DFT results

* F6RhSn [No. 2]: r2SCAN bulk modulus 29 GPa
* MoNb2Rh9 [No. 123]: r2SCAN bulk modulus 280 GPa